First-principles data

Ga2Cd2O5(10-11) surface (#160); r2SCAN; surface energy: 0.71 J/m²